Crystal & Space group & Case & Functional & Remark & Principal ¹⁷O hyperfine value (smallest in size) [MHz] & Principal ¹⁷O hyperfine value (middle in size) [MHz] & Principal ¹⁷O hyperfine value (largest in size) [MHz] & Core-polarization part of the isotropic ¹⁷O hyperfine coupling [MHz] \\
\hline
sapphire (Al₂O₃) & - & complex formed by Hf on the Al site and N on the O site (Hf_{Al}–N_{O}), charge +1, spin 1/2, about C1 symmetry, nucleus: O with 4 Al at 1.87 to 2.01 Å, 2.73 Å from the atom with the most spin & HSE06 hybrid DFT & - & -0.81 & -0.83 & -11.0 & 2.51 \\
monoclinic HfO₂ & - & complex formed by Nb on the Hf site and F in an interstitial position (Nb_{Hf}–Fᵢ), charge +1, spin 1/2, about C1 symmetry, nucleus: O with 3 Hf at 2.06 to 2.15 Å and 1 O at 2.23 Å, 2.23 Å from the atom with the most spin & HSE06 hybrid DFT & - & -18.3 & -19.2 & -114 & 26.8 \\
alpha-quartz SiO₂ & P3₂21, #154 & complex formed by S on the O site and the Si vacancy (S_{O}–V_{Si}), charge -1, spin 1/2, about C1 symmetry, nucleus: O with 2 Si at 1.61 to 1.65 Å, 4.6 Å from the atom with the most spin & HSE06 hybrid DFT & this charge is never the stable one & -1.50 & -1.61 & -7.92 & 1.58 \\
m-ZrO₂ & - & complex formed by Ti on the Zr site and F in an interstitial position (Ti_{Zr}–Fᵢ), charge -2, spin 1/2, about C1 symmetry, nucleus: O with 1 Ti at 1.97 Å and 2 Zr at 2.06 to 2.10 Å, 1.97 Å from the atom with the most spin & HSE06 hybrid DFT & - & 2.75 & 3.74 & 4.48 & -1.66 \\
cubic Y₂O₃ & - & Zn on the Y site (Zn_{Y}), charge +2, spin 3/2, on the Y site with 6 O at a mean 2.28 Å, about C3 symmetry, nucleus: O with 3 Y at 2.30 to 2.39 Å, with the most spin, mean of 3 alike & HSE06 hybrid DFT & a lower, rearranged state exists; the ground state is unsure & 27.2 & 27.7 & -94.3 & 34.5 \\
beta-Ga₂O₃ & - & complex formed by Be on the Ga site and Li on the Ga site (Be_{Ga}–Li_{Ga}), charge 0, spin 1/2, on the Ga site with 4 O at a mean 1.84 Å and the Ga site with 4 O at a mean 1.84 Å, about C1 symmetry, nucleus: O with 1 Be at 1.65 Å and 2 Ga at 1.86 to 2.06 Å, 2.32 Å from the atom with the most spin & HSE06 hybrid DFT & - & -13.6 & -14.6 & -174 & 45.7 \\
hexagonal La₂O₃ & P-3m1, #164 & complex formed by Hf on the La site and the O vacancy (Hf_{La}–V_{O}), charge -3, spin 1, on the O site with 4 La at a mean 2.39 Å, about Cs symmetry, nucleus: O with 1 Hf at 2.04 Å and 4 La at 2.36 to 3.16 Å, 4.58 Å from the atom with the most spin, mean of 2 alike & HSE06 hybrid DFT & the ground state is unsure & 0.19 & 0.88 & -3.24 & 0.59 \\
rutile SnO₂ & - & complex formed by Ga on the Sn site and N on the O site (Ga_{Sn}–N_{O}), charge -1, spin 1/2, about C2v symmetry, nucleus: O with 3 Sn at 2.04 to 2.09 Å, 2.71 Å from the atom with the most spin & HSE06 hybrid DFT & - & 4.36 & 7.23 & 8.01 & 0.02 \\
MgO & Fm-3m, #225 & complex formed by Ga on the Mg site and Li on the Mg site (Ga_{Mg}–Li_{Mg}), charge +1, spin 1/2, about Cs symmetry, nucleus: O with 1 Ga at 1.99 Å, 4 Mg at 2.08 to 2.18 Å and 1 Li at 2.18 Å, 3.0 Å from the atom with the most spin, mean of 2 alike & HSE06 hybrid DFT & HSE06, which gave the structure, may spread the hole too far & 2.22 & 2.26 & -8.71 & 2.91 \\